When the reaction RuO(dmbd)* → Ru(dmbd)* + O* on Ru(10-11) (dmbd: 2,3-dimethylbutadiene) is calculated with rev-vdW-DF2 (remark: the barrier may be far too high, as the path may not begin at the reactant's lowest pose), the transition-state Ru–O bond length for the bond being broken is 2.42 Å, the magnitude of the imaginary frequency at the transition state in the rigid-slab approximation is 129 1/cm, the Bader charge on the adsorbate in the transition state (net) is -0.64 e and the zero-point vibrational energy correction to the forward reaction barrier is 0.06 eV.